[r2SCAN+rVV10] F/GaAs(110) with 22.2 F atoms nm⁻² adsorbed on the originally clean surface, 1.35 nm² cell (remark: a rebuilt layer, which a real surface needn't reach; from a provisional projection): ICOHP before modification, averaged over the intact back bonds between As and lifted surface Ga bound to 5 added F = -4.96 eV, mean ICOHP per surviving Ga–As back bond on the modified surface (lifted surface Ga bonded to 5 of the added F atoms) = -4.95 eV